Q: What does HSE06-D3//r2SCAN+rVV10 give for SiMe3(NHSiMe3) adsorbed on hydroxylated wurtzite ZnO(0001), with 5.6 bridging OH per nm² (coverage 0.92 per nm², intact) (remark: not checked against measurements; the slab has an unscreened polarization field; a bond of the surface opens)?
A: The E_ads (negative for stable adsorption) is -1.12 eV.

Q: What does ωB97M-V//r2SCAN+rVV10 give for Sc(MeCp)3 adsorbed on α-cristobalite SiO2(101) with 4.9 single silanols per nm² (molecular adsorption, coverage 0.61 nm⁻²) (remark: the same calculation in r2SCAN+rVV10 missed its lab check; partly dissociated, with a bond stretched by over 18%)?
A: The E_ads (negative for stable adsorption) is -1.30 eV.